Simulation summary

NiRe₂O₈·4H₂O (No. 2) by r2SCAN+U+rVV10 -> Js 0.094 T
Ge2 Pd8 Si1 (No. 12) by r²SCAN -> R at λ = 450 nm 50 %, R at λ = 550 nm 55 %, R at λ = 633 nm 58 %, R at λ = 650 nm 57 %
Ir3 La1 Si2 (No. 191) by r²SCAN -> ⟨q_Bader⟩(La) 1.69 e, ⟨q_Bader⟩(Ir) -1.22 e, ⟨q_Bader⟩(Si) 0.98 e
molybdenum dibromide dioxide (No. 25) by HSE -> calculated Eg^dir 1.54 eV, calculated E_gap with SO coupling 1.42 eV
CuAuAl2 (Pmm2) by r²SCAN -> DOS at EF with SOC 0.25 per eV per atom
Ti2TaSb (Ama2) by r²SCAN -> E_f -0.33 eV/atom
Ag2 Be2 F7 (No. 12) by r²SCAN -> maximum integrated spin magnetization within an atomic sphere 0.33 μ_B
Co1 Fr1 O4 P1 (No. 33) by r2SCAN+U -> average spin moment ms per Co site including the moments it induces 3 μ_B
BaYbAsBr (R3m) by r2SCAN+rVV10 -> Ba 5p PDOS per atom integrated over occupied states 5.9, DOS-weighted average of E − EF over occupied Ba 5p states -14.29 eV, Yb 5d PDOS per atom integrated over occupied states 1.4, Yb 4f PDOS per atom integrated over occupied states 13.6, DOS-weighted average of E − EF over occupied Yb 4f states -0.13 eV, As 4s PDOS per atom integrated over occupied states 1.6
As2 Ba1 Pd2 (No. 11) by r²SCAN -> NN Pd–As separation 2.55 angstrom, NN Ba–Pd separation 3.33 angstrom
Ag5Au12Al2 (Immm) by r²SCAN -> ⟨q_Bader⟩(Ag) 0.23 e, ⟨q_Bader⟩(Au) -0.42 e, ⟨q_Bader⟩(Al) 1.97 e
Ca3 Ni1 (No. 63) by r2SCAN+rVV10 -> Ni 3d PDOS per atom integrated over occupied states 9.2, DOS-weighted average of E − EF over occupied Ni 3d states -1.41 eV